Computed values

| Crystal | Space group | System | Functional | Remark | Result |
|---|---|---|---|---|---|
| ordered In2Te3.5Se1.5 | No. 6 | - | r2SCAN+rVV10 | - | atomic volume 33 A^3/atom |
| ordered Mg3As1.5P0.5 | No. 206 | - | strained cells' levels (r2SCAN, without spin-orbit coupling) | - | conduction-band deformation potential 2.9 eV |
| As2Cs2Er2O12W | No. 19 | - | PBE0 | - | high-frequency dielectric constant 2.76 |
| bismuth ruthenium selenide BiRuSe | No. 14 | temperature: 300 | Boltzmann equation in PET-MAD, on a structure that the potential relaxed and DFT didn't | - | off-diagonal share of the lattice thermal conductivity at 300 K in an MLIP-based BTE calculation 0.55 %; four-phonon scattering fraction for heat-carrying phonons at 300 K (BTE, MLIP) 2.0 %; phonon mean free path at which the normalized cumulative κL reaches 0.5 (BTE with an MLFF, T = 300 K) 110.3 nm; a-axis lattice thermal conductivity at 300 K (BTE, machine-learned potential) 11.38 W m⁻¹ K⁻¹; b-axis lattice thermal conductivity at 300 K (machine-learned interatomic potential, phonon BTE) 11.41 W m⁻¹ K⁻¹; c-axis κ_lat at 300 K from Boltzmann transport with a machine-learned force field 11.77 W m⁻¹ K⁻¹ |
| Sc4Rh3Ir intermetallic | No. 229 | (321) face | r2SCAN | - | surface energy γ 2.0 J m-2 |
| BO3Pb | No. 167 | - | r2SCAN | the magnetic order is undecided | total magnetic moment per atom 0.0 μB/atom |
| Hf3CoRh2Bi3 intermetallic | No. 44 | gap: G0W0, wavelength: 365, period: 100, width: 30, height: 150 | Meep, on r2SCAN with the gap of G0W0 from r2SCAN | - | wire-grid polarisation extinction ratio for 365 nm light 51.7 dB; 365 nm transmittance as a wire-grid polarizer 59 % |
| H4Mg3O | No. 166 | temperature: 300 | r2SCAN+rVV10 | - | largest principal value of the lattice thermal conductivity tensor at 300 K from r²SCAN with van der Waals interactions 31.7 W m⁻¹ K⁻¹; isotope-pure κph at T = 300 K, averaged over directions (BTE, r2SCAN) 22.85 W m⁻¹ K⁻¹; four-phonon scattering rate of heat-carrying phonons normalized to their total rate at 300 K (Boltzmann equation, r2SCAN functional) 6.0 %; phonon mean free path at 50% cumulative lattice thermal conductivity at 300 K (BTE, r2SCAN) 32.3 nm; lattice contribution to the thermal conductivity along a at 300 K (Boltzmann transport, r2SCAN functional) 31.72 W m⁻¹ K⁻¹; phonon thermal conductivity along b at 300 K from r²SCAN Boltzmann transport calculations 31.72 W m⁻¹ K⁻¹ |